DFT results

Within DFT (r2SCAN), Ga3CuO6 in R3 is found to have an energy of formation of -1.67 eV/atom.